DFT results

Mn2CoZn (F-43m) was studied in MACE-MPA-0 (machine-learned potential) (remark: not the ground state), where its lowest zone-center optical phonon frequency (negative if imaginary) equals 171.5 cm⁻¹.

In2ZnTi (P4/mmm, tetragonal) was studied in DFT-HSE06, where its lowest zone-center optical phonon frequency (negative if imaginary) equals 100.2 cm⁻¹.

TiWSiC3 (P3m1, trigonal) was studied in DFT-PBEsol, where its lowest zone-center optical phonon frequency (negative if imaginary) equals 69.72 cm⁻¹.

Pb2Al6Mn (P-62m, hexagonal) was studied in HISS (remark: doubtful), where its lowest zone-center optical phonon frequency (negative if imaginary) equals 41.03 cm⁻¹.

Within GFN1-xTB (tight binding), W3SeS (Cmcm, orthorhombic) is found to have a lowest zone-center optical phonon frequency (negative if imaginary) of 55.31 cm⁻¹.

RuAsSe (P21) was studied in DFT-PBEsol, where its lowest zone-center optical phonon frequency (negative if imaginary) equals 114.7 cm⁻¹.

Cu2AgCo2 (R-3m, rhombohedral) was studied in EAM (force field), where its lowest zone-center optical phonon frequency (negative if imaginary) equals 57.57 cm⁻¹.

Within rigid-ion Morse (force field), Ca2GeO4 (calcium orthogermanate) (P2_1/c, monoclinic) is found to have a lowest zone-center optical phonon frequency (negative if imaginary) of 77.96 cm⁻¹.